Calculated properties

When Br incorporated on the C sublattice in rock-salt niobium carbide [Fm-3m, #225] (site fraction 1/16) is calculated with DFT (r2SCAN), the substitution energy is 3.27 eV.
We ran hybrid DFT (HSE06) on B incorporated on the Ge sublattice in Ag2GeSeTe2 [Cm, #8] (site fraction 1/6) and found that its substitution energy is 1.48 eV.
When Sb substituting for Pt in NbPt2 [Immm] (1 in 18) is calculated with PET-OMat-S (machine-learned potential), the substitution energy is 1.25 eV.
We ran WC on Sb incorporated on the Sn sublattice in CaBi2SnO6 [R3, #146] (site fraction 1/4) (remark: doubtful: it includes the strain energy of another functional's geometry) and found that its substitution energy is 2.14 eV.
When Sn incorporated on the vanadium sublattice in LiVSe2 [R3m, #160] (site fraction 1/7) is calculated with DFT (PBEsol) (remark: doubtful: the cells may be in different spin or electronic states, so their differences needn't come from the stated change), the substitution energy is 3.10 eV.
We ran DFT (PBEsol) on In incorporated on the Ta sublattice (site 1 of 2) in 6R-tantalum disulfide [R3m, #160] (site fraction 1/8) (remark: doubtful: it includes the strain energy of another functional's geometry) and found that its substitution energy is 3.29 eV.
When Cu incorporated on the Au sublattice in NbAu2 [Cmcm, #63] (site fraction 1/24) is calculated with r²SCAN+SOC (remark: doubtful: it includes the strain energy of another functional's geometry), the substitution energy is 0.47 eV.
When Nb incorporated on the vanadium sublattice in Mg3V2O8 (magnesium orthovanadate) [Cmce, #64] (site fraction 1/4) is calculated with BEEF-vdW (remark: doubtful: it includes the strain energy of another functional's geometry), the substitution energy is -0.93 eV.
When Fe incorporated on the Pt sublattice in TaPtCuZn [F-43m, #216] (site fraction 1/8) is calculated with r²SCAN+rVV10, the substitution energy is 1.99 eV.
When Li incorporated on the Mg sublattice in Ca4MgAu [F-43m, #216] (site fraction 1/4) is calculated with hybrid DFT (HSE06), the substitution energy is 0.19 eV.
When In substituting for Cd (next to 3 S and 1 Te) in MgCd2STe2 [P3m1] (1 in 8) is calculated with MACE-MPA-0 (machine-learned potential), the substitution energy is 0.62 eV.
When Cd substituting for Ti (next to 10 Pd and 4 Ti) in Ti3Pd5 [P4/mmm] (1 in 12) is calculated with DFT (PBEsol), the substitution energy is 1.34 eV.
When Hg incorporated on the Cd sublattice in double perovskite Ba2CdWO6 [Fm-3m, #225] (site fraction 1/4) is calculated with DFT (PBEsol), the substitution energy is 2.23 eV.
When As incorporated on the Te sublattice (next to 3 Ti) in TiPtTe4 [P-3m1, #164] (site fraction 1/16) is calculated with SevenNet-l3i5 (machine-learned potential) (remark: doubtful: it includes the strain energy of another functional's geometry), the substitution energy is 0.59 eV.
When Bi incorporated on the Te sublattice (site 1 of 6) in TiMo3S2Te6 [P3m1, #156] (site fraction 1/24) is calculated with DFT (LDA) (remark: doubtful: it includes the strain energy of another functional's geometry), the substitution energy is 0.77 eV.
We ran hybrid DFT (HSE06) on Pt incorporated on the Ir sublattice in Y2IrPd3Ga4 [P-4m2, #115] (site fraction 1/4) and found that its substitution energy is -0.57 eV.
When Bi incorporated on the Cd sublattice (site 2 of 2) in BeCd3O4 [Pmn21, #31] (site fraction 1/12) is calculated with hybrid DFT (HSE06) (remark: doubtful: it includes the strain energy of another functional's geometry), the substitution energy is 1.47 eV.
We ran PET-MAD-S 1.6 (machine-learned potential) on Zn incorporated on the As sublattice in Zr5Pb3As [P63/mcm, #193] (site fraction 1/4) and found that its substitution energy is 1.35 eV.
When Re incorporated on the Pb sublattice in beta-lead(II) oxide [Pbcm, #57] (site fraction 1/16) is calculated with rMS-RPBEl (remark: doubtful: it includes the strain energy of another functional's geometry), the substitution energy is 2.90 eV.
When Si incorporated on the B sublattice (site 2 of 2) in LiZnBO3 [P-1, #2] (site fraction 1/8) is calculated with hybrid DFT (HSE06) (remark: doubtful: it includes the strain energy of another functional's geometry), the substitution energy is 1.85 eV.
We ran DFT (PBEsol) on Tl incorporated on the In sublattice in ordered LaIr2In0.5Ga1.5 [P-4m2, #115] (site fraction 1/4) and found that its substitution energy is 0.91 eV.
When Ir incorporated on the Hg sublattice in cinnabar-type mercuric oxide (site fraction 1/12) is calculated with rVV10, the substitution energy is 1.58 eV.
We ran r²SCAN+D3(BJ) on P incorporated on the Se sublattice (site 1 of 5) in HfSSe [P1, #1] (site fraction 1/10) and found that its substitution energy is 2.32 eV.
When Sb incorporated on the Ge sublattice in A15 Cr3Ge (site fraction 1/8) is calculated with PET-MAD-S 1.6 (machine-learned potential), the substitution energy is 1.45 eV.